Simulation summary

reaction Ir(acac)3* → Ir(CH3C(O)CC(CH3)O)(acac)2* + H* on Ir(211) precovered with 2.2 Si per nm², 1.82 nm² cell, acac: acetylacetonate by harmonic transition-state theory on RPBE//rev-vdW-DF2 (remark: the barrier may be far too high, as the path may not begin at the reactant's lowest pose; may be too fast, as any rise to the separated fragments isn't counted; the reactant is unbound in this method, so this means little) -> log10 kf(200 °C) in s⁻¹ 3.2, log10 kf(300 °C) in s⁻¹ 5.0, log10 kf(400 °C) in s⁻¹ 6.2
splitting of surface-bound CH3CH2OH into surface-bound CH3CHOH and H on the rhodium (111) surface already carrying 1.9 cyclopentadienyl ligands per square nanometer, 1.57 nm² of surface per periodic cell by harmonic transition-state theory on RPBE//rev-vdW-DF2 (remark: the reactant is unbound in this method, so this means little) -> log10 kf(200 °C) in s⁻¹ 6.6, log10 kf(300 °C) in s⁻¹ 7.7, log10 kf(400 °C) in s⁻¹ 8.5
CH3OH* → CH3* + OH* on CH2CHCHCH2-precovered Ru(0001) (2.0 CH2CHCHCH2/nm²), 1.02 nm² of surface per periodic cell by harmonic transition-state theory on rev-vdW-DF2 (remark: this method missed its lab check on clean surfaces' barriers; a structure isn't fully relaxed; a lower path, on which other bonds change too, may exist) -> log10 kf(200 °C) in s⁻¹ 1.7, log10 kf(300 °C) in s⁻¹ 4.1, log10 kf(400 °C) in s⁻¹ 5.8, log10 of the reverse rate constant in s⁻¹ at 300 °C, per site at unit coverages -4.3, log10 of the reactive sticking probability at 300 °C, assuming no blocking by the layer -7.6